Simulation summary

Formula & Space group & System & Theory & Result & measured \\
\hline
BeCd$_{3}$Se$_{4}$ & #121 & - & HSE06 with spin-orbit coupling where it matters, averaged at 300 K, over all directions & average hole effective mass (HSE06) 0.73 m_e & - \\
ordered Hf$_{0.5}$Zr$_{0.5}$(11$\bar{2}$0) surface & #187 & - & LDA & vacuum work function 3.40 eV & - \\
AgInSnSe4 & I-4 & - & HSE & calculated E$_{g}$^dir 1.57 eV; bandgap calculated with spin–orbit coupling (SOC) 1.44 eV & AgInSnSe4 (tetragonal): band gap = 0.94 eV \\
Mg2ZrIr3 & P-3m1 & (10-13) surface & r²SCAN & γ$_{surf}$ 2.21 J/m2 & - \\